Simulation summary

We ran PBE+D3(BJ) on a sheet of NbWS3Se (Cm) (1 layer) and found that its nearest-neighbor distance averaged over all atoms is 2.441 Å, its out-of-plane distance between the outermost atoms is 3.290 Å, its cell parameter a is 3.276 Å and its unit-cell parameter b is 5.676 Å.

We ran DFT (r2SCAN) on the (10-10) surface of Fe2P-type Pt2Ge (P-62m) (17.8 Å film) and found that its DOS near E_F (about ±0.2 eV) is 0.258 states/eV per atom.